Calculations on ordered In₀.₇₅Al₀.₂₅P (I-42m, #121) (temperature: 300, grain: 20) with Boltzmann equation in the hybrid HSE06 yield a mean lattice thermal conductivity at 300 K by the Boltzmann equation in HSE06 of 38.52 W/(m K), a lattice thermal conductivity in its worst direction at 300 K by the Boltzmann equation in HSE06 of 36.72 W/(m K), a ratio of the best direction's lattice thermal conductivity to the worst's at 300 K by the Boltzmann equation in HSE06 of 1.07, a mean width of the phonons, as a share of their frequency, at 300 K by the Boltzmann equation in HSE06 of 0.54 %, a share of the lattice thermal conductivity that is tunnelling between modes at 300 K by the Boltzmann equation in HSE06 of 0.13 % and a mean lattice thermal conductivity in HSE06 at 300 K in grains of 20 nm of 2.79 W/(m K).